V5S4 in I4/m by vdW-DF2 → electronic DOS in a window of about ±0.2 eV centered on the Fermi energy 0.662 states/eV per atom
PdSn in P6/mmm by DFT (r2SCAN) (remark: doubtful) → electronic DOS in a window of about ±0.2 eV centered on the Fermi energy 0.542 states/eV per atom
tetragonal Sc4FePt in #123 by DFT (r2SCAN) → electronic DOS in a window of about ±0.2 eV centered on the Fermi energy 0.710 states/eV per atom
2H-tantalum(IV) selenide in #194, uniaxially strained by +2.4% along [1-100] by r2SCAN+D3(BJ) → electronic DOS in a window of about ±0.2 eV centered on the Fermi energy 0.788 states/eV per atom, E_strain 5.725 meV atom⁻¹, axial stress under uniaxial loading (tensile positive) 3.492 GPa
trigonal ordered YAs0.5Sb0.5 in #156, pressure: 6 GPa by DFT (r2SCAN) → electronic DOS in a window of about ±0.2 eV centered on the Fermi energy 0.146 states/eV per atom
cubic BaYPt4 in #216 by optPBE-vdW → electronic DOS in a window of about ±0.2 eV centered on the Fermi energy 0.726 states/eV per atom
Pd7PbSb2 in Fmmm, on the lattice of Pd7PbAs2 by AM05 (remark: doubtful) → electronic DOS in a window of about ±0.2 eV centered on the Fermi energy 0.419 states/eV per atom
monoclinic Fe2IrRh3Pt3 in #8, biaxially strained by +0.5% in the (010) plane by hybrid DFT (HSE06) (remark: not the ground state) → electronic DOS in a window of about ±0.2 eV centered on the Fermi energy 0.597 states/eV per atom, spin polarisation of the electronic states near the Fermi level -9.78 %, largest local magnetic moment (spin contribution) 3.652 Bohr magnetons
cubic CrMn2Ni in #225 by DFT-LDA (remark: doubtful) → electronic DOS in a window of about ±0.2 eV centered on the Fermi energy 1.198 states/eV per atom, ⟨vF⟩ 1.831 10⁵ m/s, spin polarisation of the electronic states near the Fermi level -57.10 %, largest local magnetic moment (spin contribution) 1.944 Bohr magnetons
Gd2C in R-3m, -1% uniaxial strain along [0001] by PBEsol+SOC → electronic DOS in a window of about ±0.2 eV centered on the Fermi energy 0.673 states/eV per atom, largest local magnetic moment (spin contribution) 6.943 Bohr magnetons, largest magnitude of the atomic orbital moment μL 0.007 Bohr magnetons
L12 PtCu3, biaxially strained by -2% in the (110) plane by hybrid DFT (HSE06) → electronic DOS in a window of about ±0.2 eV centered on the Fermi energy 0.256 states/eV per atom, E_strain 9.275 meV atom⁻¹, mean in-plane stress (negative in compression) -5.822 GPa
tetragonal BaCo2Ge2 in #139 by MS0 → electronic DOS in a window of about ±0.2 eV centered on the Fermi energy 0.287 states/eV per atom
ThPb in Pm-3m by DFT (r2SCAN) → electronic DOS in a window of about ±0.2 eV centered on the Fermi energy 1.668 states/eV per atom, E − E(P4/mmm) 117.2 meV atom⁻¹
cubic Ru7Co in #225, biaxially strained by +0.8% in the (001) plane by HSE12 → electronic DOS in a window of about ±0.2 eV centered on the Fermi energy 0.730 states/eV per atom, E_strain 3.135 meV atom⁻¹, mean in-plane stress (negative in compression) 4.766 GPa
tetragonal AgCuBi in #139, +2.4% strain along the [100] axis, no transverse cell relaxation by hybrid DFT (HSE06) → electronic DOS in a window of about ±0.2 eV centered on the Fermi energy 0.388 states/eV per atom
orthorhombic WInO4 in #65, uniaxially strained by +1% along [010] by DFT (r2SCAN) → electronic DOS in a window of about ±0.2 eV centered on the Fermi energy 0.179 states/eV per atom, E_strain 0.898 meV atom⁻¹, axial stress under uniaxial loading (tensile positive) 2.663 GPa
rock-salt GaTe in Fm-3m, +1% uniaxial strain along [110] by DFT-LDA → electronic DOS in a window of about ±0.2 eV centered on the Fermi energy 0.413 states/eV per atom, ⟨vF⟩ 11.12 10⁵ m/s, E_strain 0.362 meV atom⁻¹, axial stress under uniaxial loading (tensile positive) 0.527 GPa
tetragonal IrNi6Cu in #123 by r2SCAN+rVV10 → electronic DOS in a window of about ±0.2 eV centered on the Fermi energy 0.883 states/eV per atom, spin polarisation of the electronic states near the Fermi level -56.20 %, largest local magnetic moment (spin contribution) 0.859 Bohr magnetons
trigonal MoSeTe in #156, in the MnSeTe lattice by DFT-LDA → electronic DOS in a window of about ±0.2 eV centered on the Fermi energy 0.434 states/eV per atom, ⟨vF⟩ 3.357 10⁵ m/s
Ru3Ir2Co5 in P3m1 by DFT (PBEsol) → electronic DOS in a window of about ±0.2 eV centered on the Fermi energy 1.071 states/eV per atom, spin polarisation of the electronic states near the Fermi level -1.02 %, largest local magnetic moment (spin contribution) 1.657 Bohr magnetons
orthorhombic TiNb2 in #63, +2% biaxial strain in (100), no Poisson relaxation by DFT (PBEsol) → electronic DOS in a window of about ±0.2 eV centered on the Fermi energy 1.631 states/eV per atom, E_strain 13.96 meV atom⁻¹, mean in-plane stress (negative in compression) 6.095 GPa
tetragonal La2Ni4ZnAl3 in #115 by SCAN → electronic DOS in a window of about ±0.2 eV centered on the Fermi energy 0.771 states/eV per atom
tetragonal PdLi8 in #139 by rSCAN → electronic DOS in a window of about ±0.2 eV centered on the Fermi energy 0.360 states/eV per atom
tetragonal CoFeAs in #129 by DFT-LDA → electronic DOS in a window of about ±0.2 eV centered on the Fermi energy 0.859 states/eV per atom, spin polarisation of the electronic states near the Fermi level -66.82 %, largest local magnetic moment (spin contribution) 2.040 Bohr magnetons
orthorhombic Al4N2AsSb in #25, biaxially strained by -1% in the (100) plane by r2SCAN+SOC → electronic DOS in a window of about ±0.2 eV centered on the Fermi energy 0.213 states/eV per atom
Ga4SbBi3 in P-43m by DFT-LDA → electronic DOS in a window of about ±0.2 eV centered on the Fermi energy 0.061 states/eV per atom
InCoS2 in R-3m by DFT (r2SCAN) → electronic DOS in a window of about ±0.2 eV centered on the Fermi energy 0.440 states/eV per atom, ⟨vF⟩ 3.041 10⁵ m/s, G_VRH 32.62 GPa, Hill-averaged Young's modulus 85.34 GPa, single-crystal elastic constant C11 133.9 GPa, single-crystal elastic constant C12 67.45 GPa
URuSn5 in P4/mmm by HSEsol → electronic DOS in a window of about ±0.2 eV centered on the Fermi energy 0.442 states/eV per atom, spin polarisation of the electronic states near the Fermi level 25.84 %, largest local magnetic moment (spin contribution) 2.248 Bohr magnetons
rhombohedral Ca2ReRh3 in #166 by DFT-LDA → electronic DOS in a window of about ±0.2 eV centered on the Fermi energy 0.542 states/eV per atom
orthorhombic LaSm5IrSe2 in #38 by DFT (PBEsol) → electronic DOS in a window of about ±0.2 eV centered on the Fermi energy 4.808 states/eV per atom, spin polarisation of the electronic states near the Fermi level 86.41 %, largest local magnetic moment (spin contribution) 5.945 Bohr magnetons
Ba2TiSnS6 in P4mm, -2.4% biaxial strain in the (001) plane, other dimensions held by r2SCAN+rVV10 → electronic DOS in a window of about ±0.2 eV centered on the Fermi energy 0.185 states/eV per atom
tetragonal Ag4Ni5 in #139 by DFT (r2SCAN) → electronic DOS in a window of about ±0.2 eV centered on the Fermi energy 0.777 states/eV per atom, spin polarisation of the electronic states near the Fermi level -60.65 %, largest local magnetic moment (spin contribution) 0.706 Bohr magnetons